BaGe2 in P-3m1, on the lattice of BaSi2
functional: DFT (r2SCAN)
lowest optical phonon at the zone centre (negative if imaginary): 111.2 cm⁻¹

Mg6Ag2Pd in P-3m1
functional: rMS-RPBEl
density of states within about 0.2 eV of the Fermi level: 0.308 states/eV per atom

tetragonal AgSbSn in I4mm
functional: DFT (PBEsol)
resistivity times mean free path, ρλ (along c): 13.49 10⁻¹⁶ Ω m²

trigonal Ta₂Nb₂CN in P3m1, (11-20) biaxial strain, ε = +2%
functional: hybrid DFT (HSE06)
volume: 13.9 Å³ per atom

orthorhombic PtGe, (001) biaxial strain, ε = +3%
functional: hybrid DFT (HSE06)
lowest optical phonon at the zone centre (negative if imaginary): 24.40 cm⁻¹

hexagonal SrCuSi in P-6m2
functional: HISS+SOC
density of states within about 0.2 eV of the Fermi level: 0.450 states/eV per atom
mean Fermi velocity: 6.300 10⁵ m/s

monoclinic Ag₂SiS₃ in Cc, under uniaxial strain of -2% in the [010] direction
functional: DFT (PBEsol)
lowest optical phonon at the zone centre (negative if imaginary): 28.96 cm⁻¹

hexagonal Y₂S in P6₃mc, with the lattice vectors of Sc₂S
functional: DFT (PBEsol)
density of states within about 0.2 eV of the Fermi level: 0.595 states/eV per atom
Drude plasma energy (mean over directions): 2.366 eV
Drude plasma energy (in the basal plane): 2.595 eV
Drude plasma energy (along c): 1.824 eV
resistivity times mean free path, ρλ (mean over directions): 28.87 10⁻¹⁶ Ω m²
resistivity times mean free path, ρλ (in the basal plane): 24.35 10⁻¹⁶ Ω m²

GaMoO4F in P4/nmm
functional: DFT (LDA)
calculated band gap: 3.08 eV

GaAl2BP4 in Pmm2
functional: DFT (r2SCAN)
remark: without LO-TO splitting
top optical phonon: 645 cm⁻¹

hexagonal TiS in P-6m2
functional: MS-PBEl
density of states within about 0.2 eV of the Fermi level: 0.157 states/eV per atom
mean Fermi velocity: 2.452 10⁵ m/s

tetragonal Sr₂Y in I4/mmm, with the lattice vectors of Sr₂Ca
functional: DFT (LDA)
calculated band gap: 0.00 eV

tetragonal CuSiP₂ in I-42d
functional: DFT (PBEsol)
lowest optical phonon at the zone centre (negative if imaginary): 97.37 cm⁻¹

Mn₃SnN antiperovskite
functional: hybrid DFT (HSE06)
net moment: 2.74 μB per atom
observed: saturation moment per atom 0.396 μB (perovskite, ferromagnetic, per Mn atom)

monoclinic CaLa₂Co₂ in P2/m
functional: DFT (PBEsol)
calculated band gap: 0.00 eV

CsAuS in Cmcm
functional: DFT (PBEsol)
lowest optical phonon at the zone centre (negative if imaginary): 24.20 cm⁻¹